Formula & System & Method & Remark & Result \\
\hline
a-InGaZnO$_4$ & H atom (neighbours Ga at 1.74 Å (which has 4 O), Zn at 1.79 Å (4 O); nearest O at 2.45 and 2.48 Å) at an O vacancy holding one H (charge 0; as H on metal; the missing O was bonded to 2 In and 1 Zn; nearest metals In at 2.0 Å, In at 2.0 Å, Zn at 2.2 Å, Ga at 2.9 Å and Ga at 3.0 Å) & r2SCAN meta-GGA & not checked against measurements; a learned potential made the glass; it may ionize in a larger cell; this form is never the stable one in HSE06 & isotropic ¹H hyperfine coupling 82.9 MHz; principal ¹H hyperfine value (smallest in size) 79.6 MHz; principal ¹H hyperfine value (middle in size) 80.1 MHz; principal ¹H hyperfine value (largest in size) 89.1 MHz \\
amorphous indium gallium zinc oxide with an atomic ratio of In:Ga:Zn = 1:4:1 & H atom (neighbours Ga at 1.57 Å (which has 4 O); nearest O at 2.48 and 2.48 Å) at an O vacancy with one H 2.3 Å away (charge 0; as H on metal; the missing O was bonded to 1 In and 2 Ga; the metals nearest to the vacant site are Ga at 1.7 Å, Ga at 2.0 Å, In at 2.2 Å, Zn at 3.1 Å and Ga at 3.2 Å) & HSE06 on r2SCAN geometries & not checked against measurements; a learned potential made the glass; this form is never the stable one in HSE06 & isotropic ¹H hyperfine coupling 114 MHz; principal ¹H hyperfine value (smallest in size) 111 MHz; principal ¹H hyperfine value (middle in size) 112 MHz; principal ¹H hyperfine value (largest in size) 119 MHz \\
amorphous indium gallium zinc oxide with an atomic ratio of In:Ga:Zn = 2:1:2 & H that isn't a hydroxyl's at an O vacancy holding one H (charge 0; with one electron trapped on metals) & r2SCAN meta-GGA & not checked against measurements; a learned potential made the glass; such forms are almost never the stable ones; some sites may ionize in a larger cell; some sites have a separate and much higher structure than the next lower charge's & isotropic ¹H hyperfine coupling (mean over 12 sites) 51 MHz; isotropic ¹H hyperfine coupling (lowest of 12 sites) -3.0 MHz; isotropic ¹H hyperfine coupling (highest of 12 sites) 114 MHz; scatter (1σ) of the isotropic ¹H hyperfine coupling (over 12 sites) 41 MHz \\
a-InGaO (In:Ga = 2:1) & H that isn't a hydroxyl's at an O vacancy holding one H (charge 0; with one electron trapped on metals) & LAK on r2SCAN geometries & not checked against measurements; a learned potential made the glass; such forms are almost never the stable ones; most sites may ionize in a larger cell; some sites aren't minima in HSE06; some sites have a separate and much higher structure than the next lower charge's & isotropic ¹H hyperfine coupling (mean over 6 sites) 45 MHz; isotropic ¹H hyperfine coupling (lowest of 6 sites) 24 MHz; isotropic ¹H hyperfine coupling (highest of 6 sites) 96 MHz; scatter (1σ) of the isotropic ¹H hyperfine coupling (over 6 sites) 32 MHz \\
a-InGaO (In:Ga = 3:1) & H atom (neighbours In at 1.86 Å (which has 4 O), In at 2.14 Å (5 O); nearest O at 2.56 and 2.70 Å) at an O vacancy with one H 2.6 Å away (charge 0; as H on metal; the missing O was bonded to 2 In and 1 Ga; the metals nearest to the vacant site are Ga at 1.9 Å, In at 2.3 Å, In at 2.3 Å, Ga at 3.0 Å and In at 3.4 Å) & LAK on r2SCAN geometries & not checked against measurements; a learned potential made the glass; this form is never the stable one in HSE06 & isotropic ¹H hyperfine coupling 85 MHz; principal ¹H hyperfine value (smallest in size) 83.0 MHz; principal ¹H hyperfine value (middle in size) 83.6 MHz; principal ¹H hyperfine value (largest in size) 88.2 MHz \\
a-InGaO (In:Ga = 1:2) & H atom (neighbours Ga at 1.58 Å (which has 3 O), Ga at 1.89 Å (4 O), In at 2.42 Å (4 O); nearest O at 2.51 and 2.63 Å) at an O vacancy holding one H (charge 0; as H on metal; the missing O was bonded to 1 In and 3 Ga; nearest metals Ga at 1.4 Å, Ga at 2.2 Å, In at 2.3 Å, Ga at 2.7 Å and Ga at 3.3 Å) & r2SCAN meta-GGA & not checked against measurements; a learned potential made the glass; it may ionize in a larger cell; this form is never the stable one in HSE06 & isotropic ¹H hyperfine coupling 11.2 MHz; principal ¹H hyperfine value (smallest in size) 0.0 MHz; principal ¹H hyperfine value (middle in size) -0.7 MHz; principal ¹H hyperfine value (largest in size) 34.5 MHz \\
amorphous indium gallium zinc oxide with an atomic ratio of In:Ga:Zn = 2:3:1 & H atom (neighbours Ga at 1.54 Å (which has 3 O); nearest O at 2.24 and 2.62 Å) at an O vacancy with one H 3.0 Å away (charge 0; as H on metal; the missing O was bonded to 2 Ga and 1 Zn; the metals nearest to the vacant site are Zn at 2.1 Å, In at 2.1 Å, In at 2.5 Å, Ga at 3.2 Å and Ga at 3.6 Å) & LAK on r2SCAN geometries & not checked against measurements; a learned potential made the glass; this form is never the stable one in HSE06 & isotropic ¹H hyperfine coupling 6.4 MHz; principal ¹H hyperfine value (smallest in size) 4.9 MHz; principal ¹H hyperfine value (middle in size) 5.3 MHz; principal ¹H hyperfine value (largest in size) 9.0 MHz \\
amorphous indium gallium zinc oxide with an atomic ratio of In:Ga:Zn = 1:3:6 & H that isn't a hydroxyl's at an O vacancy holding one H (charge 0; with one electron trapped on metals) & r2SCAN meta-GGA & not checked against measurements; a learned potential made the glass; such forms are almost never the stable ones; some sites may ionize in a larger cell & isotropic ¹H hyperfine coupling (mean over the 5 sites where it's bonded to 1 In and 1 Zn) 71 MHz; isotropic ¹H hyperfine coupling (mean over the 7 sites where it's bonded to 2 Zn) 65 MHz \\